{"formula": "4H-silicon carbide", "case": "silver on the silicon site (AgSi), most stable geometry for each charge state", "xc": "r2SCAN", "remark": "not checked against measurements", "lowest principal elastic dipole moment at charge 0 (positive sign: defect expands the lattice) [eV]": 12.3, "P_2 (q = 0), elastic dipole tensor eigenvalue with P_1 ≤ P_2 ≤ P_3 (positive for expansion) [eV]": 12.3, "highest principal component of the elastic dipole tensor, P_max (charge state 0, positive for expansion of the host) [eV]": 12.6}
{"formula": "fcc rhodium", "case": "cobalt–vacancy pair (VRh–CoRh), in the energetically most favorable arrangement on its migration route", "xc": "r2SCAN", "remark": "the same calculation in PBEsol missed its lab check", "lowest eigenvalue of the elastic dipole tensor (positive for lattice expansion) [eV]": -12.1, "P_2, elastic dipole tensor eigenvalue with P_1 ≤ P_2 ≤ P_3 (positive for expansion) [eV]": -11.1, "largest principal value of the elastic dipole tensor (positive for lattice expansion) [eV]": -10.7}
{"formula": "monoclinic gallium oxide", "case": "tungsten on the gallium site (WGa), most stable geometry for each charge state", "xc": "r2SCAN", "remark": "not checked against measurements", "minimum principal component of the elastic dipole tensor, charge state +3, Fermi level at the valence band maximum (positive for expansion) [eV]": 3.0, "middle eigenvalue of the elastic dipole tensor, charge state +3, E_F at the valence band maximum (positive for lattice expansion) [eV]": 10.1, "P_1 in the +3 charge state for E_F = E_v (elastic dipole principal values ordered P_1 ≥ P_2 ≥ P_3, positive for dilatation of the crystal) [eV]": 10.5}
{"formula": "monoclinic hafnium oxide", "sg": "P21/c, No. 14", "case": "silicon-fluorine pair (SiHf–FO), most stable geometry for each charge state", "xc": "r2SCAN", "remark": "not checked against measurements", "minimum principal component of the elastic dipole tensor, charge state +1, Fermi level at the valence band maximum (positive for expansion) [eV]": -10.9, "middle eigenvalue of the elastic dipole tensor, charge state +1, E_F at the valence band maximum (positive for lattice expansion) [eV]": -9.3, "P_1 in the +1 charge state for E_F = E_v (elastic dipole principal values ordered P_1 ≥ P_2 ≥ P_3, positive for dilatation of the crystal) [eV]": 5.0}
{"formula": "silicon-I", "case": "substitutional rhodium (RhSi), most stable geometry for each charge state", "xc": "HSE06", "remark": "the spin is unsure", "minimum principal component of the elastic dipole tensor, charge state -1, Fermi level at the valence band maximum (positive for expansion) [eV]": -9.9, "middle eigenvalue of the elastic dipole tensor, charge state -1, E_F at the valence band maximum (positive for lattice expansion) [eV]": -8.3, "P_1 in the -1 charge state for E_F = E_v (elastic dipole principal values ordered P_1 ≥ P_2 ≥ P_3, positive for dilatation of the crystal) [eV]": 7.5}
{"formula": "α-Al2O3", "sg": "R-3c", "case": "F on O's site next to a vacancy of O, in the lowest form on its migration path", "xc": "PBEsol", "remark": "a rival form or path lies close; not checked against measurements", "minimum principal component of the elastic dipole tensor, charge state +1, Fermi level at the valence band maximum (positive for expansion) [eV]": -4.6, "middle eigenvalue of the elastic dipole tensor, charge state +1, E_F at the valence band maximum (positive for lattice expansion) [eV]": -1.6, "P_1 in the +1 charge state for E_F = E_v (elastic dipole principal values ordered P_1 ≥ P_2 ≥ P_3, positive for dilatation of the crystal) [eV]": 4.8}
{"formula": "monoclinic ZrO2", "sg": "P21/c", "case": "N on O's site next to a vacancy of O, in its lowest form at each charge", "xc": "HSE06", "remark": "not checked against measurements", "minimum principal component of the elastic dipole tensor, charge state -1, Fermi level at the valence band maximum (positive for expansion) [eV]": -1.9, "middle eigenvalue of the elastic dipole tensor, charge state -1, E_F at the valence band maximum (positive for lattice expansion) [eV]": 0.0, "P_1 in the -1 charge state for E_F = E_v (elastic dipole principal values ordered P_1 ≥ P_2 ≥ P_3, positive for dilatation of the crystal) [eV]": 5.2}
{"formula": "wurtzite aluminum nitride", "case": "nickel on the aluminum site (NiAl), most stable geometry for each charge state", "xc": "HSE06", "remark": "not checked against measurements", "minimum principal component of the elastic dipole tensor, charge state -1, Fermi level at the valence band maximum (positive for expansion) [eV]": -1.8, "middle eigenvalue of the elastic dipole tensor, charge state -1, E_F at the valence band maximum (positive for lattice expansion) [eV]": 8.2, "P_1 in the -1 charge state for E_F = E_v (elastic dipole principal values ordered P_1 ≥ P_2 ≥ P_3, positive for dilatation of the crystal) [eV]": 10.3}
{"formula": "α-quartz SiO2", "sg": "P3221", "case": "As on Si's site next to interstitial F, in its lowest form at each charge", "xc": "HSEsol", "remark": "the supercell may bias an open shell's anisotropy; not checked against measurements", "minimum principal component of the elastic dipole tensor, charge state +1, Fermi level at the valence band maximum (positive for expansion) [eV]": -1.3, "middle eigenvalue of the elastic dipole tensor, charge state +1, E_F at the valence band maximum (positive for lattice expansion) [eV]": 1.1, "P_1 in the +1 charge state for E_F = E_v (elastic dipole principal values ordered P_1 ≥ P_2 ≥ P_3, positive for dilatation of the crystal) [eV]": 1.7}
{"formula": "cubic diamond (carbon)", "case": "aluminum in an interstitial position (Al_i), in the energetically most favorable arrangement on its migration route", "xc": "PBEsol", "remark": "the same calculation in r2SCAN missed its lab check", "minimum principal component of the elastic dipole tensor, charge state +1, Fermi level at the valence band maximum (positive for expansion) [eV]": 22.0, "middle eigenvalue of the elastic dipole tensor, charge state +1, E_F at the valence band maximum (positive for lattice expansion) [eV]": 27.7, "P_1 in the +1 charge state for E_F = E_v (elastic dipole principal values ordered P_1 ≥ P_2 ≥ P_3, positive for dilatation of the crystal) [eV]": 78.9}
{"formula": "monoclinic InGaZnO4 (IGZO)", "sg": "P2/m, No. 10", "case": "lithium on the zinc site (LiZn), ordered cations, ground-state configuration in each charge state", "xc": "DD-r²SCAN", "remark": "the supercell may bias an open shell's anisotropy; not checked against measurements", "minimum principal component of the elastic dipole tensor, charge state +1, Fermi level at the valence band maximum (positive for expansion) [eV]": 0.0, "middle eigenvalue of the elastic dipole tensor, charge state +1, E_F at the valence band maximum (positive for lattice expansion) [eV]": 2.1, "P_1 in the +1 charge state for E_F = E_v (elastic dipole principal values ordered P_1 ≥ P_2 ≥ P_3, positive for dilatation of the crystal) [eV]": 6.0}
{"formula": "zinc-blende aluminum arsenide", "sg": "F-43m, No. 216", "case": "chlorine in an interstitial position (Cl_i), in the energetically most favorable arrangement on its migration route", "xc": "HSE06", "remark": "not checked against measurements", "minimum principal component of the elastic dipole tensor, charge state +1, Fermi level at the valence band maximum (positive for expansion) [eV]": 5.3, "middle eigenvalue of the elastic dipole tensor, charge state +1, E_F at the valence band maximum (positive for lattice expansion) [eV]": 6.1, "P_1 in the +1 charge state for E_F = E_v (elastic dipole principal values ordered P_1 ≥ P_2 ≥ P_3, positive for dilatation of the crystal) [eV]": 20.3}
{"formula": "anatase (titanium dioxide)", "case": "vacancy-tungsten pair (VTi–WTi), in the energetically most favorable arrangement on its migration route", "xc": "PBEsol", "remark": "not checked against measurements", "minimum principal component of the elastic dipole tensor, charge state -2, Fermi level at the valence band maximum (positive for expansion) [eV]": -1.8, "middle eigenvalue of the elastic dipole tensor, charge state -2, E_F at the valence band maximum (positive for lattice expansion) [eV]": 8.9, "P_1 in the -2 charge state for E_F = E_v (elastic dipole principal values ordered P_1 ≥ P_2 ≥ P_3, positive for dilatation of the crystal) [eV]": 12.4}
{"formula": "BN", "sg": "F-43m", "case": "interstitial B, in its lowest form at each charge", "xc": "DD-r²SCAN", "remark": "not checked against measurements", "lowest principal elastic dipole moment at charge 0 (positive sign: defect expands the lattice) [eV]": 20.6, "P_2 (q = 0), elastic dipole tensor eigenvalue with P_1 ≤ P_2 ≤ P_3 (positive for expansion) [eV]": 29.6, "highest principal component of the elastic dipole tensor, P_max (charge state 0, positive for expansion of the host) [eV]": 45.3}
{"formula": "zinc-blende indium phosphide", "case": "phosphorus on the indium site (PIn), most stable geometry for each charge state", "xc": "HSE06", "lowest principal elastic dipole moment at charge 0 (positive sign: defect expands the lattice) [eV]": -8.3, "P_2 (q = 0), elastic dipole tensor eigenvalue with P_1 ≤ P_2 ≤ P_3 (positive for expansion) [eV]": -8.3, "highest principal component of the elastic dipole tensor, P_max (charge state 0, positive for expansion of the host) [eV]": 1.3}
{"formula": "hexagonal lanthanum oxide", "case": "manganese on the lanthanum site (MnLa), most stable geometry for each charge state", "xc": "HSE06", "remark": "the supercell may bias an open shell's anisotropy; not checked against measurements", "minimum principal component of the elastic dipole tensor, charge state -1, Fermi level at the valence band maximum (positive for expansion) [eV]": -3.4, "middle eigenvalue of the elastic dipole tensor, charge state -1, E_F at the valence band maximum (positive for lattice expansion) [eV]": -3.3, "P_1 in the -1 charge state for E_F = E_v (elastic dipole principal values ordered P_1 ≥ P_2 ≥ P_3, positive for dilatation of the crystal) [eV]": 0.7}